First-principles data

* SrAlSi (0001) in No. 187, top layer half a plane of Sr, then AlSi: r²SCAN azimuthally averaged tensile surface stress 0.7 N/m
* YAg₂Si₂ (001) in No. 139, top layer half a plane of Ag, then Si: r²SCAN displacement of surface silver atoms away from the middle of the slab -0.48 Å
* Zr(PO₄)F in No. 15, N atom occupying an O lattice site, at (0.16, 0.01, 0.41), Wyckoff 8f: r2SCAN with HSE06 band edges transition level ε(+/0) measured from the VBM 1.85 eV, transition level ε(+/0) measured down from the CBM 4.28 eV, transition level ε(0/-) measured from the VBM 2.79 eV, transition level ε(0/-) measured down from the CBM 3.34 eV
* ordered BaSe₀.₂₅S₀.₇₅ in No. 65, S vacancy, Wyckoff 4e, fractional coordinates (0.25, 0.25, 0), defect formation energy minimized over allowed chemical potentials: r2SCAN+rVV10 with HSE06 band edges (remark: further charges may be stable) formation energy E_f of the defect with charge +2 for a Fermi level at the top of the valence band -4.30 eV, formation energy E_f of the defect with charge +1 for a Fermi level at the top of the valence band -2.60 eV, formation energy E_f of the defect with charge 0 for a Fermi level at the top of the valence band 0.38 eV